Mg<sub>3</sub>SiGe<sub>2</sub>N<sub>6</sub> (P31m), P31m order with 33% unlike pairs / PET-OMat-S (machine-learned potential) / ΔE relative to the P31m ordered structure (67% unlike pairs): 8.504 meV/atom
Ga<sub>3</sub>LiNa<sub>2</sub>S<sub>3</sub>Se<sub>3</sub> (P31c) / rSCAN (remark: doubtful: it includes the strain energy of another functional's geometry) / ΔE relative to the P31m ordered structure (67% unlike pairs): -0.977 meV/atom